Simulation summary

Within r2SCAN, Ba15 Eu1 O40 Sc16 (space group Pm, #6) is found to have a ρ_calc of 5.30 g/cm3, a decomposition energy (negative if stable) of 26 meV per atom and an atomisation energy per atom of 6.35 eV per atom.
Within r2SCAN+U, Mn1 O4 Ti1 (space group P42/m, #84) is found to have a ρ_calc of 3.82 g/cm3 and a decomposition energy (negative if stable) of 53 meV per atom.
Within r2SCAN, Cu1 Hf3 In1 Ir1 Pt1 Sb1 Sn1 (space group P3m1, #156) is found to have a ρ_calc of 12.01 g/cm3, a decomposition energy (negative if stable) of 24 meV per atom and an atomisation energy per atom of 5.66 eV per atom.
Within r2SCAN+U, gallium iron oxide (space group C2/m, #12) is found to have a ρ_calc of 5.28 g/cm3 and a decomposition energy (negative if stable) of 19 meV per atom. In experiments on FeGaO3 (phase not stated), the density is 5.53 g/cm³ (Ga(2-x)Fe(x)O3 with x about 1, orthorhombic).
Li2 P2 Se6 (space group C2/m, #12) was studied in r2SCAN+rVV10, where its ρ_calc equals 3.70 g/cm3, its decomposition energy (negative if stable) equals 78 meV per atom and its atomisation energy per atom equals 3.11 eV per atom.
Al1 In1 S4 Si1 (space group I222, #23) was studied in PBEsol, where its ρ_calc equals 2.91 g/cm3 and its decomposition energy (negative if stable) equals 7 meV per atom.
Cs1 S2 Ta1 (space group P63/mmc, #194) was studied in r2SCAN+rVV10, where its ρ_calc equals 7.15 g/cm3, its decomposition energy (negative if stable) equals 135 meV per atom, its atomisation energy per atom equals 5.08 eV per atom and its N(EF) equals 0.04 per eV per atom.
Within r2SCAN+rVV10, F1 Nb7 S12 (space group R3, #146) is found to have a ρ_calc of 4.69 g/cm3, a decomposition energy (negative if stable) of 30 meV per atom, an atomisation energy per atom of 5.65 eV per atom and a N(EF) of 0.42 per eV per atom.
Within r2SCAN, Ba7 O21 Ta6 (space group P63mc, #186) is found to have a ρ_calc of 8.12 g/cm3, a decomposition energy (negative if stable) of 26 meV per atom, an atomisation energy per atom of 6.83 eV per atom and a N(EF) of 0.12 per eV per atom.
Ga2 O5 Si1 (space group C2/c, #15) was studied in r2SCAN, where its ρ_calc equals 5.63 g/cm3, its decomposition energy (negative if stable) equals 110 meV per atom and its atomisation energy per atom equals 5.36 eV per atom.
Within r2SCAN+rVV10, α-quartz silicon(IV) oxide is found to have a ρ_calc of 2.71 g/cm3, a decomposition energy (negative if stable) of -378 meV per atom and an atomisation energy per atom of 6.56 eV per atom. Measurements on it find a density of 2.648 g/cm³ (α-quartz) and a cohesive energy of 1857 kJ/mol (α-quartz, 298 K, atomisation enthalpy at 25 °C).
Ce5 Cu2 O16 Th2 (space group Fddd, #70) was studied in r2SCAN+U, where its ρ_calc equals 7.69 g/cm3 and its decomposition energy (negative if stable) equals 65 meV per atom.
Within r2SCAN, Ra1 Sm63 (space group Fm-3m, #225) is found to have a ρ_calc of 7.34 g/cm3 and a N(EF) of 1.26 per eV per atom.
Ba11 Bi1 Cu6 O36 W6 (space group P1, #1) was studied in HSE06, where its ρ_calc equals 7.69 g/cm3 and its decomposition energy (negative if stable) equals 38 meV per atom.
B4 Ca1 Fe1 (space group Pbam, #55) was studied in r2SCAN, where its ρ_calc equals 4.09 g/cm3, its decomposition energy (negative if stable) equals 48 meV per atom, its atomisation energy per atom equals 5.60 eV per atom and its N(EF) equals 0.02 per eV per atom.
Within r2SCAN+rVV10, Ca16Bi12Sc15NbS20 (space group R3m) is found to have a ρ_calc of 5.04 g/cm3, a decomposition energy (negative if stable) of 66 meV per atom, an atomisation energy per atom of 4.82 eV per atom and a N(EF) of 0.18 per eV per atom.
Within PBEsol, C8 Hf9 O2 (space group R-3m, #166) is found to have a ρ_calc of 12.54 g/cm3, a decomposition energy (negative if stable) of 57 meV per atom and a N(EF) of 0.10 per eV per atom.
HgSb2O6 (space group P-31m) was studied in r2SCAN+rVV10, where its ρ_calc equals 7.61 g/cm3, its decomposition energy (negative if stable) equals 1 meV per atom and its atomisation energy per atom equals 3.95 eV per atom.
BaMoO4 (space group Pnma) was studied in r2SCAN+U, where its ρ_calc equals 4.81 g/cm3 and its decomposition energy (negative if stable) equals 44 meV per atom. Measurements on BaMoO4 (I41/a) find a density of 4.975 g/cm³ (298 K).
Au2 N1 Ti2 (space group P-3m1, #164) was studied in r2SCAN, where its ρ_calc equals 11.70 g/cm3, its decomposition energy (negative if stable) equals 76 meV per atom, its atomisation energy per atom equals 5.19 eV per atom and its N(EF) equals 0.89 per eV per atom.
Ti7Rh10Ga3 (space group P4/mmm) was studied in r2SCAN, where its ρ_calc equals 9.13 g/cm3, its decomposition energy (negative if stable) equals 12 meV per atom, its atomisation energy per atom equals 5.67 eV per atom and its N(EF) equals 0.65 per eV per atom.
Within r2SCAN, B4 Nb3 Sn2 (space group Immm, #71) is found to have a ρ_calc of 7.47 g/cm3, a decomposition energy (negative if stable) of 147 meV per atom, an atomisation energy per atom of 6.12 eV per atom and a N(EF) of 0.38 per eV per atom.
C1 I2 Sc2 (space group P321, #150) (NM calculation) was studied in r2SCAN+rVV10, where its ρ_calc equals 5.00 g/cm3 and its atomisation energy per atom equals 4.91 eV per atom.
Within r2SCAN, Be1 Cu1 (space group P213, #198) is found to have a ρ_calc of 6.16 g/cm3, a decomposition energy (negative if stable) of 82 meV per atom, an atomisation energy per atom of 3.88 eV per atom and a N(EF) of 0.30 per eV per atom.
F2 O4 Sn1 Te1 (space group Pbcn, #60) was studied in r2SCAN+rVV10, where its ρ_calc equals 5.85 g/cm3, its decomposition energy (negative if stable) equals 31 meV per atom and its atomisation energy per atom equals 4.06 eV per atom.
Within r2SCAN, In1 Li3 O8 V2 (space group P1, #1) is found to have a ρ_calc of 3.26 g/cm3, a decomposition energy (negative if stable) of 61 meV per atom and an atomisation energy per atom of 5.18 eV per atom.
Within r2SCAN, As4 Cl1 Cs3 O12 Ta2 (space group P-1, #2) is found to have a ρ_calc of 4.86 g/cm3, a decomposition energy (negative if stable) of 6 meV per atom and an atomisation energy per atom of 5.05 eV per atom.
Within r2SCAN, Ir1 Li1 O6 Si2 (space group C2/c, #15) is found to have a ρ_calc of 5.50 g/cm3, a decomposition energy (negative if stable) of 112 meV per atom and an atomisation energy per atom of 5.79 eV per atom.
Within r2SCAN, Ca1 Mg3 N1 O4 Sc1 (space group R3m, #160) is found to have a ρ_calc of 3.66 g/cm3 and an atomisation energy per atom of 5.50 eV per atom.
AlHfTaN4 (space group P4122) was studied in r2SCAN, where its ρ_calc equals 8.90 g/cm3 and its atomisation energy per atom equals 6.75 eV per atom.
potassium bismuth disulfide (space group C2/m, #12) was studied in r2SCAN, where its ρ_calc equals 4.85 g/cm3, its decomposition energy (negative if stable) equals 59 meV per atom and its atomisation energy per atom equals 3.13 eV per atom.
Within PBEsol, Ba5 F2 Nb14 O23 Sc2 (space group I4/mmm, #139) is found to have a ρ_calc of 6.67 g/cm3, a decomposition energy (negative if stable) of 32 meV per atom and a N(EF) of 0.20 per eV per atom.